According to optB88-vdW//r2SCAN+rVV10, the reaction C3H9Si* + H2 → C3H10Si + H* at a full inhibitor layer of (diethylamino)trimethylsilane (bound by SiMe3(NEt2) + H* → SiC3H9* + C4H11N; 0.7 per nm²) on methylated a-SiO₂ (SiOCH model) with 2.8 Si-CH₃ and 1.4 OH per nm² (simulation cell cross-section 1.45 nm²) (remark: r2SCAN+rVV10 missed its lab check on layers' densities and losses; one patch of a glass that a learned potential made; the slab may have a lower form) has a ΔE‡ (from the adsorbed state) of 2.64 eV, a transition-state energy relative to the separated reactants of 2.52 eV, an energy change of reaction from isolated reactants to adsorbed products of 0.87 eV, a ΔE_rxn (separated reactants → separated products) of 1.49 eV and an energy of desorption of the volatile product of 0.62 eV.
According to ωB97M-V/SMD//B3LYP-D4, the aqueous cleavage of the Zn-O bond of Zn(OH)(H2O)2-OZn(OH)(H2O)2 (a cluster model of an oxide of In, Ga, Zn or Sn, such as IGZO or ITO) by acid hydrolysis with H3O⁺ (3 further explicit waters, etchant at 1 mol/L, hydrolysis) (remark: this method missed its lab check; includes the metal's uptake of water; the metal may hold too few waters; forms with a further bridge, which can be much lower, were left out) has a classical barrier height for Zn–O bond rupture relative to separated reactants of -99.6 kJ/mol and an electronic energy change from the isolated reactants to the product complex of -115.1 kJ/mol.
According to r²SCAN, the Si_Al defect at the Σ9 (221)[11̄0] symmetric tilt GB in CsCl-type NiAl (GB solute coverage = 1.35 atoms nm⁻²) (remark: a lower structure may exist) has a nearest-neighbour Si–Ni spacing (minimum) of 2.26 Å, a nearest-neighbour Si–Al spacing (minimum) of 2.60 Å, a QTAIM (Bader) atomic charge of the Si solute of -0.09 e and a normal expansion relative to the clean grain boundary of -0.02 Å.
At the LAK on r2SCAN geometries level, an O atom (bonded to 4 Ga at 1.85 to 2.06 Å) in amorphous form of Ga₂O₃ (no defects, quench #3) (remark: such values missed their lab check; a learned potential made the glass) shows an electric quadrupole coupling constant C_Q of the O-17 nucleus of 3.05 MHz.
According to HSE, Os on Al's site in alpha-Al2O3 (R-3c) (net spin 1 μB at charge -2 and 0 μB at charge -3) (remark: one charge is never the lowest (negative U); such values missed their lab check) has an E_rel (q = -2, from the q = -3 geometry) of 2.72 eV.
At the a collision-limit estimate on PBE0-D3(BJ) with Lindemann falloff level, the gas-phase reaction ZrF4 → ZrF3 + F (remark: not checked against measurements) shows a log10(k_max / s⁻¹) at 300 °C in 100 Pa N₂, with k_max an upper bound on the rate constant of -40.7.
According to r²SCAN, an O atom (bonded to 1 In and 3 Zn; 2.80 Å from the defect) at interstitial H (charge -1; as H on metal; nearest metals Zn at 1.7 Å, Zn at 1.7 Å, Zn at 2.6 Å, In at 3.0 Å and Zn at 3.1 Å) in amorphous In-Zn-O with In:Zn = 1:3 (remark: not checked against measurements; a learned potential made the glass; usually not the lowest form at this charge; includes a lasting rearrangement of the glass; without the cell's charged background, about 0.2 eV higher per unit of positive charge; with the core hole its sign may differ) has an initial-state O 1s core-level shift (CLS) from the mean O binding energy in the defect-free film of -0.05 eV and an O 1s binding energy shift without final-state effects, relative to the same atom in the absence of the defect of 0.23 eV.
At the HSE06 ΔSCF on r2SCAN geometries level, a gallium–hydrogen defect pair (Ga_Si–Hᵢ) in zinc-blende Si₀.₅Ge₀.₅ (an ordered alloy, charge 0, atom: Ge with 3 Si at 2.38 to 2.39 Å and 1 Ga at 2.39 Å, 2.4 Å from the defect) (remark: such values missed their lab check; one k-point can split like atoms by about 0.3 eV) shows a binding-energy shift of the Ge 2p photoemission peak from its position in the defect-free material of -0.27 eV.
At the rev-vdW-DF2 level, Si₃H₈ adsorbed on the Si-terminated HfSi(210) surface (b < c < a) (remark: an adsorbate has partly split) shows a minimum adsorbate–surface Si–Hf distance of 2.74 Å, a minimum Si(ads)-Si(surf) bond distance of 2.76 Å, a minimum adsorbate–surface H–Hf distance of 1.99 Å, a longest Si–H bond in the adsorbed species of 1.65 Å and a maximum Si-Si bond length within the adsorbate of 2.84 Å.
According to ωB97M-V/SMD//B3LYP-D4, the aqueous cleavage of the Si-Ge bond of SiH2(GeH3)-GeH3 (a cluster model of SiGe) by H3PO4 (3 further explicit waters, etchant at 1 mol/L, direct path with no adduct) (remark: this method missed its lab check; the change with temperature is unreliable; ωB97M-V's barriers for Ge and SiGe are far above those from measured etch rates) has an effective activation Gibbs energy at 80 °C (maximum rise above the lowest preceding minimum, reactants included) of 124.8 kJ/mol, a log10 k (Eyring, per bond, k in s⁻¹, 80 °C, 1 M etchant) of -5.6, an effective activation Gibbs energy at 160 °C (maximum rise above the lowest preceding minimum, reactants included) of 140.3 kJ/mol and a log10 k (Eyring, per bond, k in s⁻¹, 160 °C, 1 M etchant) of -4.0.
According to HSEsol, a silicon–oxygen defect pair (Si_Ga–Oᵢ) in indium gallium zinc oxide (No. 10) (ordered cation distribution, stable (not metastable) configuration for each charge state) (remark: not checked against measurements) has a transition level (+/-) above Ev of 2.11 eV, a dε(+1/-1)/dP, referenced to the VBM of -10 meV/GPa and a d(EC − ET)/dp, +1/-1 level of 33 meV/GPa.
At the rev-vdW-DF2 level, CH₂CH* → CH₂C* + H* on Al/Sc-terminated Al₃Sc(111) (remark: this method missed its lab check) shows a forward activation barrier from the adsorbed reactant of 1.03 eV.
According to ωB97M-V//ωB97X-D3(BJ), an oxidative-addition intermediate in the homogeneous gas reaction between RuH₂(PF₃)₃ and H₂ that produces RuH₄(PF₃)₃ (singlet spin state, old bonds retained alongside the new) (remark: not checked against measurements) has a H_rel (298 K, separated reactants as zero) of -91.1 kJ/mol.
At the RPBE level, Ag on Pt's site in Pt (Fm-3m) (remark: the same calculation in PBEsol missed its lab check) shows a triply degenerate eigenvalue of the elastic dipole tensor (> 0 for dilatation of the crystal) of 2.3 eV.
At the r2SCAN on r2SCAN+rVV10 geometries level, a surface W atom (bonded to H and 10 W, and to C of the adsorbate; level with the adsorbate-free surface's top heavy atom; one of 4 alike) beside reacted InMe3 (split into CH3In (on W) and 2 × CH3 (on W)) on bare W(110) slab (adsorbed at an areal density of 0.88/nm²) (remark: other products may be lower) shows a Bader atomic charge q(W) in the electronic ground state of 0.12 e and a final-state partial charge on W from Bader analysis, including the charge of the core hole of -0.46 e.
At the HSE06-D3//r2SCAN+rVV10 level, Ti(NMe2)4 adsorbed on Si(111), with one CH3 on each top Si atom (molecularly adsorbed at 0.87 per nm²) (remark: not checked against measurements) shows an adsorption energy (negative if bound) of -0.57 eV.
At the harmonic transition-state theory on RPBE//rev-vdW-DF2 level, the reaction SiH2CH3* → CH3* + SiH2* on Mo(110) shows a log10 of the forward rate constant in s⁻¹ at 200 °C of -1.7, a log10 of the forward rate constant in s⁻¹ at 300 °C of 0.7, a log10 of the forward rate constant in s⁻¹ at 400 °C of 2.3 and a lg(k_rev/s⁻¹) at 300 °C, site-normalised, unit coverages of 2.8.
According to r²SCAN, zirconium-site cobalt in monoclinic zirconium(IV) oxide (No. 14) (μ_tot(q = +1) = 4 μB, μ_tot(q = 0) = 5 μB) (remark: the same atoms are lower as another defect; the spin is unsure; such values missed their lab check) has an effective mode energy in charge state +1, one-dimensional +1/0 configuration coordinate of 27 meV, an E_rel (q = 0, from the q = +1 geometry) of 1.27 eV, a Huang–Rhys factor S for relaxation in charge state 0 from the geometry of charge state +1 of 36, an effective mode energy in charge state 0, one-dimensional +1/0 configuration coordinate of 30 meV and a PL FWHM (0 K, electron capture, initial charge +1) of 0.49 eV.
According to r2SCAN+rVV10, a full inhibitor layer of thiophene (bound by thiophene → C4H3S* + ½ H2) on Cu(111) (clean surface) (1.48 nm² surface unit cell, packing density 4.7 molecules/nm²) (remark: the full layer is unfavourable at 200 °C and 100 Pa) has a maximum gap diameter in the layer after loss of its most weakly bound molecule of 2.0 Å, a van der Waals footprint of the molecules as a fraction of the surface area of 0.95, a largest gap diameter of 0.8 Å and a mean molecular height above the surface, measured to the topmost atom of 5.0 Å.
According to PBE0-D3(BJ)//ωB97X-D3(BJ), the gas-phase dissociative ionization e⁻ + RuO3F2 → RuO2F2 + O⁺ + 2 e⁻ (remark: not checked against measurements; the double hybrid and the other functionals disagree) has a 0 K thermochemical limit for the reaction of 15.67 eV.
According to RPBE//PBE0-D3(BJ), the gas-phase reaction BF3 → BF2 + F (remark: not checked against measurements) has an enthalpy of reaction at 298 K of 670.2 kJ/mol.
According to vdW-DF2, HfBr₄ on Ru(0001) with one hcp-hollow O per four surface Ru atoms in a (2×2) arrangement (molecularly adsorbed at 0.99 per nm²) (remark: not checked against measurements; partly dissociated, with a bond stretched by over 18%; a bond of the surface opens) has an adsorption energy (negative if bound) of -1.66 eV.
According to ωB97X-D3(BJ), gaseous BHI⁻ (singlet, anion of: hydridoiodoboron) has a vibrational wavenumber in the harmonic approximation (mode 1 out of 3, lowest first) of 330 cm⁻¹, a vibrational wavenumber in the harmonic approximation (mode 2 out of 3, lowest first) of 894 cm⁻¹ and a vibrational wavenumber in the harmonic approximation (mode 3 out of 3, lowest first) of 2288 cm⁻¹.
According to PBEsol (partly with r2SCAN force constants) + T-matrix and Boltzmann transport, oxygen-site carbon in monoclinic hafnium(IV) oxide (C relaxed away from the three-coordinate oxygen site, resembling a vacancy–interstitial complex, +4 charge state, 1×10²⁰ defects per cm³, electron–phonon scattering not included) (remark: the same calculation in r2SCAN missed its lab check on dopants that give free carriers; the host's anharmonic force constants fit less well than usual) has a mean rate of pure mass-difference scattering of phonons by defects at 1.5 THz of 0.00064 ns⁻¹, a mean rate of pure mass-difference scattering of phonons by defects at 2 THz of 0.0019 ns⁻¹, a mean rate of pure mass-difference scattering of phonons by defects at 3 THz of 0.011 ns⁻¹, a mean rate of pure mass-difference scattering of phonons by defects at 4 THz of 0.070 ns⁻¹, a mean rate of pure mass-difference scattering of phonons by defects at 6 THz of 1.1 ns⁻¹ and a mean rate of pure mass-difference scattering of phonons by defects at 8 THz of 16 ns⁻¹.
At the RPBE//rev-vdW-DF2 level, rhombohedral scandium(III) fluoride (No. 167) (remark: not checked against measurements; has imaginary modes) shows a harmonic-phonon reaction enthalpy for formation from solid Sc and F₂ gas (298 K, 1 bar) of -3.851 eV atom⁻¹.
At the RPBE//rev-vdW-DF2 level, amidine formation on Rh(111) via Me-amd(ad) + CH₃OH(ad) → HMe-amd(ad) + CH₃O(ad) (HMe-amd: N,N'-dimethylacetamidine, Me-amd: N,N'-dimethylacetamidinate) shows an activation energy Ea (reference: reactants adsorbed separately) of 0.66 eV.
According to RPBE on r2SCAN+rVV10 geometries, a slab of Pca2_1 ZrO₂(111) in contact on both sides with the (111) surface of short-circuited copper electrodes (film: 6 cation layers, single domain, electrodes: FCC Cu strained to film, interfaces: abrupt, polarization reference: cubic fluorite) (remark: the same calculation in r2SCAN+rVV10 missed its lab check; the electrode is strained by up to 5.3%; includes any change in the interface's bonding) has a Φn(P away from electrode) − Φn(P toward electrode) of 0.13 eV.
At the rev-vdW-DF2 level, HF adsorbed on θ-CuAl₂(001) with Al termination (remark: this method missed its lab check; some starts fell apart, so it may be short-lived) shows an adsorption energy E_ads (negative = bound) of -0.20 eV.
At the r2SCAN with HSE06 band edges level, B on N's site in wurtzite AlN (P63mc) shows a zero-phonon line (ZPL) for hole capture at q = -1 of 2.99 eV, a lattice reorganization energy λ (h⁺ capture, initial q = -1) of 0.73 eV, an avg. phonon energy (h⁺ capture at q = -1) of 73 meV, a Huang–Rhys factor S (lower bound, hole capture, q = -1) of 10.0, a classical NMP hole-capture barrier (initial charge state -1) of 1.74 eV and an emission bandwidth at 300 K for hole capture by a center of charge -1 of 0.58 eV.
At the transition-state theory on r2SCAN+rVV10 level, a single Au adatom on Ag(111) (remark: this method missed its lab check on barriers; only a scale, as the barrier is under 3 kT) shows a site-to-site jump frequency per path along the easiest direction at 100 °C of 9.9e+10 s⁻¹, a site-to-site jump frequency per path along the easiest direction at 250 °C of 2e+11 s⁻¹ and a site-to-site jump frequency per path along the easiest direction at 400 °C of 3e+11 s⁻¹.
At the LAK with a full core hole on r2SCAN geometries level, an O atom (neighbours Ga at 1.93 Å (which has 4 O), Zn at 1.94 Å (3 O), Zn at 2.00 Å (4 O), Zn at 2.16 Å (4 O); 2.61 Å from the defect) at an O vacancy (charge +2; the missing O was bonded to 2 In and 2 Zn; nearest metals Zn at 2.3 Å, In at 2.5 Å, Zn at 2.6 Å, In at 3.1 Å and In at 3.3 Å) in amorphous In-Ga-Zn oxide (In:Ga:Zn = 4:2:3) (1 eV broadening, energy scale calibrated to ZnO's measured peak) (remark: such values missed their lab check; a learned potential made the glass) shows an O K-edge absorption onset at a cross section of 0.25 Mb of 532.14 eV, an O K-edge XAS centroid (528–548 eV) of 538.36 eV, an O K-edge XAS peak position (1st of 3 peaks) of 534.4 eV, an energy of the 2nd of 3 peaks in the O K-edge XANES of 537.0 eV and a photon energy at the 3rd of 3 O K-edge absorption maxima of 542.0 eV.
According to HSE, interstitial Li in Cu2O (Pn-3m) (remark: this charge state isn't settled) has a dNN(Li–O) at q = -1 of 2.02 Å.